Bi1 Sc1 Se1 (P4/nmm) / r2SCAN+rVV10 / wavelength of the reflectance dip 390 nm / minimum reflectance of the dip 30 %
Al1 B2 Ti2 (Cmmm) / r²SCAN / wavelength of the reflectance dip 510 nm / minimum reflectance of the dip 45 %
Co2 Ga1 W1 (P4/mmm) / r²SCAN / wavelength of the reflectance dip 540 nm / minimum reflectance of the dip 48 %
Al2 C2 La1 (P-3m1) / r²SCAN / wavelength of the reflectance dip 620 nm / minimum reflectance of the dip 27 %
Sr6PtAu5 (Cmmm) / r²SCAN / wavelength of the reflectance dip 620 nm / minimum reflectance of the dip 29 %
RhPt2Al4 (R-3m) / r²SCAN / wavelength of the reflectance dip 740 nm / minimum reflectance of the dip 53 %
Ba1 In1 Zn2 (R3m) / r²SCAN / wavelength of the reflectance dip 540 nm / minimum reflectance of the dip 37 %
Mn1 Ru3 Zr4 (P4/mmm) / r²SCAN / wavelength of the reflectance dip 420 nm / minimum reflectance of the dip 47 %
TiNiPt2 (I4/mmm) / r²SCAN / wavelength of the reflectance dip 740 nm / minimum reflectance of the dip 51 %
C1 N1 Se2 Y4 (P2/m) / r²SCAN / wavelength of the reflectance dip 400 nm / minimum reflectance of the dip 22 %
Bi1 Sc2 Te1 (R3m) / r2SCAN+rVV10 / wavelength of the reflectance dip 470 nm / minimum reflectance of the dip 36 %
Au1 Co2 Sn4 (R-3m) / r²SCAN / wavelength of the reflectance dip 670 nm / minimum reflectance of the dip 51 %
LaPdGa (P-62m) / r²SCAN / wavelength of the reflectance dip 410 nm / minimum reflectance of the dip 41 %
C4 Ni1 Sr3 (C2/m) / r²SCAN / wavelength of the reflectance dip 550 nm / minimum reflectance of the dip 24 %
In1 V1 Zn2 (P4/mmm) / r²SCAN / wavelength of the reflectance dip 410 nm / minimum reflectance of the dip 49 %
As1 N1 Sc3 (Cmcm) / r²SCAN / wavelength of the reflectance dip 540 nm / minimum reflectance of the dip 29 %